Compound & Symmetry & Case & Theory & Remark & Result \\
\hline
zinc-blende GaSb & F-43m & vacancy on Sb's site, charge +1, no free-carrier scattering & r2SCAN + T-matrix and Boltzmann transport & this method missed its lab check on dopants that give free carriers; the defect's scattering is probably a little low; a lower structure may have been missed; this charge state may not be the stable one & κ$_{lat}$(300 K) at a defect concentration of 1×10¹⁷ cm⁻³ 35.9 W/(m·K); lattice thermal conductivity at 300 K for a defect concentration of 1 × 10¹⁸ cm⁻³ 33.4 W/(m·K); lattice heat conductivity for 1 × 10¹⁹ defects per cubic centimeter at 300 K 23.0 W/(m·K); lattice thermal conductivity κ$_L$ (300 K, 1e20 defects/cm³) 9.65 W/(m·K); lattice thermal conductivity at 300 K for a defect concentration of 1 × 10²¹ cm⁻³ 3.01 W/(m·K) \\
a-InZnO (In:Zn = 1:5) & - & O atom (bonded to 4 Zn; 3.98 Å from the defect) at an O vacancy holding two H (charge +2; as one H on metal and a hydroxyl; the missing O was bonded to 2 In and 2 Zn; nearest metals Zn at 1.8 Å, In at 2.4 Å, In at 2.4 Å, Zn at 2.8 Å and Zn at 3.6 Å) & r2SCAN & such values missed their lab check; a learned potential made the glass & C_Q(¹⁷O) 1.87 MHz; electric field gradient asymmetry parameter 0.86 \\